Computed values

Within scalar-relativistic r2SCAN, the Be + N system (two neutral atoms in free space) (lowest state found, φ defined by V(r) = (Z_1Z_2e²/4πε_0r)φ(r)) (remark: not checked against measurements) is found to have a screening function (0.6 Å apart) of 0.0808, a screening function (0.7 Å apart) of 0.0609, a screening function (0.8 Å apart) of 0.0414, a screening function (0.9 Å apart) of 0.0245, a screening function (1 Å apart) of 0.0123 and a screening function (1.1 Å apart) of 0.00427.
the Fe + Cu system (two neutral atoms in free space) (lowest state found, φ defined by V(r) = (Z_1Z_2e²/4πε_0r)φ(r)) was studied in scalar-relativistic r2SCAN (remark: not checked against measurements), where its screening function (2 Å apart) equals -0.000253.
an isolated pair of neutral S and Hf atoms (lowest electronic state found, the interaction energy over the bare nuclei's repulsion) was studied in scalar-relativistic r2SCAN (remark: not checked against measurements), where its screening function (0.25 Å apart) equals 0.161, its screening function (0.3 Å apart) equals 0.123, its screening function (0.35 Å apart) equals 0.0955, its screening function (0.4 Å apart) equals 0.0757, its screening function (0.45 Å apart) equals 0.0603 and its screening function (0.5 Å apart) equals 0.0480.
Within scalar-relativistic r2SCAN, an isolated pair of neutral S and Lu atoms (lowest electronic state found, the interaction energy over the bare nuclei's repulsion) (remark: not checked against measurements) is found to have a screening function (2 Å apart) of -0.000572.
the Fe + Zr system (two neutral atoms in free space) (lowest state found, φ defined by V(r) = (Z_1Z_2e²/4πε_0r)φ(r)) was studied in scalar-relativistic r2SCAN (remark: not checked against measurements), where its screening function (0.25 Å apart) equals 0.177, its screening function (0.3 Å apart) equals 0.139, its screening function (0.35 Å apart) equals 0.108, its screening function (0.4 Å apart) equals 0.0858, its screening function (0.45 Å apart) equals 0.0692 and its screening function (0.5 Å apart) equals 0.0561.
Within scalar-relativistic r2SCAN, the Na + Ca system (two neutral atoms in free space) (lowest state found, φ defined by V(r) = (Z_1Z_2e²/4πε_0r)φ(r)) (remark: not checked against measurements) is found to have a screening function (0.4 Å apart) of 0.131, a screening function (0.45 Å apart) of 0.108, a screening function (0.5 Å apart) of 0.0881, a screening function (0.6 Å apart) of 0.0597, a screening function (0.7 Å apart) of 0.0425 and a screening function (0.8 Å apart) of 0.0319.
Within scalar-relativistic r2SCAN, the He + Co system (two neutral atoms in free space) (lowest state found, φ defined by V(r) = (Z_1Z_2e²/4πε_0r)φ(r)) (remark: not checked against measurements) is found to have a screening function (0.05 Å apart) of 0.689, a screening function (0.07 Å apart) of 0.609, a screening function (0.1 Å apart) of 0.512, a screening function (0.125 Å apart) of 0.450, a screening function (0.15 Å apart) of 0.399 and a screening function (0.2 Å apart) of 0.313.
Within scalar-relativistic r2SCAN, the K + Cu system (two neutral atoms in free space) (lowest state found, φ defined by V(r) = (Z_1Z_2e²/4πε_0r)φ(r)) (remark: not checked against measurements) is found to have a screening function (1.8 Å apart) of 0.000271, a screening function (2 Å apart) of -5.94e-05 and a screening function (2.2 Å apart) of -0.000279.
Within scalar-relativistic r2SCAN, the Fe + Br system (two neutral atoms in free space) (lowest state found, φ defined by V(r) = (Z_1Z_2e²/4πε_0r)φ(r)) (remark: not checked against measurements) is found to have a screening function (0.25 Å apart) of 0.180, a screening function (0.3 Å apart) of 0.142, a screening function (0.35 Å apart) of 0.112, a screening function (0.4 Å apart) of 0.0868, a screening function (0.45 Å apart) of 0.0688 and a screening function (0.5 Å apart) of 0.0557.
the Co + Tc system (two neutral atoms in free space) (lowest state found, φ defined by V(r) = (Z_1Z_2e²/4πε_0r)φ(r)) was studied in scalar-relativistic r2SCAN (remark: not checked against measurements; r2SCAN's free Co atom has a configuration that isn't the lowest in CCSD(T); r2SCAN's free Tc atom has a configuration that isn't the lowest in CCSD(T)), where its screening function (0.9 Å apart) equals 0.00931, its screening function (1 Å apart) equals 0.00612, its screening function (1.1 Å apart) equals 0.00395, its screening function (1.2 Å apart) equals 0.00248, its screening function (1.3 Å apart) equals 0.00150 and its screening function (1.4 Å apart) equals 0.000867.
the H + Rb system (two neutral atoms in free space) (lowest state found, φ defined by V(r) = (Z_1Z_2e²/4πε_0r)φ(r)) was studied in scalar-relativistic r2SCAN (remark: not checked against measurements), where its screening function (0.6 Å apart) equals 0.0709, its screening function (0.7 Å apart) equals 0.0519, its screening function (0.8 Å apart) equals 0.0383, its screening function (0.9 Å apart) equals 0.0289, its screening function (1 Å apart) equals 0.0224 and its screening function (1.1 Å apart) equals 0.0170.
Within scalar-relativistic r2SCAN, the Ar + Lu system (two neutral atoms in free space) (lowest state found, φ defined by V(r) = (Z_1Z_2e²/4πε_0r)φ(r)) (remark: not checked against measurements) is found to have a screening function (0.3 Å apart) of 0.121, a screening function (0.35 Å apart) of 0.0945, a screening function (0.4 Å apart) of 0.0747, a screening function (0.45 Å apart) of 0.0590, a screening function (0.5 Å apart) of 0.0468 and a screening function (0.6 Å apart) of 0.0306.
the Li + Sr system (two neutral atoms in free space) (lowest state found, φ defined by V(r) = (Z_1Z_2e²/4πε_0r)φ(r)) was studied in scalar-relativistic r2SCAN (remark: not checked against measurements), where its screening function (2.4 Å apart) equals 0.00112, its screening function (2.6 Å apart) equals 0.000689, its screening function (2.8 Å apart) equals 0.000151 and its screening function (3 Å apart) equals -0.000327.
the S + Xe system (two neutral atoms in free space) (lowest state found, φ defined by V(r) = (Z_1Z_2e²/4πε_0r)φ(r)) was studied in scalar-relativistic r2SCAN (remark: not checked against measurements), where its screening function (3.25 Å apart) equals -7.96e-07.
the Lu + Bi system (two neutral atoms in free space) (lowest state found, φ defined by V(r) = (Z_1Z_2e²/4πε_0r)φ(r)) was studied in scalar-relativistic r2SCAN (remark: not checked against measurements), where its screening function (0.45 Å apart) equals 0.0413, its screening function (0.5 Å apart) equals 0.0321, its screening function (0.6 Å apart) equals 0.0198, its screening function (0.7 Å apart) equals 0.0128, its screening function (0.8 Å apart) equals 0.00849 and its screening function (0.9 Å apart) equals 0.00576.
Within scalar-relativistic r2SCAN, the Na + Cs system (two neutral atoms in free space) (lowest state found, φ defined by V(r) = (Z_1Z_2e²/4πε_0r)φ(r)) (remark: not checked against measurements; the basis may hold a barely bound electron too tightly) is found to have a screening function (0.35 Å apart) of 0.121.